Calculated properties

At the DFT (PBEsol) level, SnZn$_2$SiO$_6$ (space group R3, #146) (+1.6% (0001) biaxial strain) shows a lattice constant a of 5.159 Å, a lattice constant c of 13.54 Å, a density of 5.965 g/cm³, a mean distance to the nearest neighbour of 1.888 Å, a shortest distance from O to its first shell of neighbours of 1.797 Å and a longest distance from O to its first shell of neighbours of 2.057 Å.
According to PET-OMAD-S (machine-learned potential), Hg4ZnTe5 (space group I-4m2) (+0.75% biaxial strain in the (110) plane) has an energy relative to the unstrained cell of 0.486 meV/atom and a mean in-plane stress, positive in tension of 0.290 GPa.
According to MACE-MPA-0 (machine-learned potential), Zn$_3$HgS$_3$Te (space group Cm, #8) has a formation energy of -0.50 eV/atom.
At the DFT (PBE) level, Se (space group P3$_1$21, #152) (remark: doubtful: it relaxed to a cell whose proportions differ from the given one's by over 8%; without LO-TO splitting) shows a highest zone-center phonon of 221 cm-1. In experiments on Se (P3121), the highest zone-centre phonon is 237 cm⁻¹ (trigonal, A1 mode, Raman scattering).
At the DFT-LDA level, CdCl$_2$ (space group P4$_2$/nmc, #137) shows a calculated band gap of 2.36 eV. In the lab, CdCl2 (phase not stated) shows a band gap of 6.7 eV (35 K, approximate, onset of interband transition above exciton peak, reflectance).
At the MACE-MPA-0 (machine-learned potential) level, HfNbSi (space group Pnma) shows a bulk modulus of 169 GPa.
According to SevenNet-l3i5+D3(BJ) (machine-learned potential), Mo$_2$V$_2$O$_{11}$ (space group R$\bar{3}$m, #166) has a volume of 14.4 Å³/atom.
At the optB86b-vdW level, Pt$_3$FeZr$_2$ (space group R$\bar{3}$m, #166) (remark: doubtful) shows a density of states within about 0.2 eV of the Fermi level of 1.319 states/eV per atom.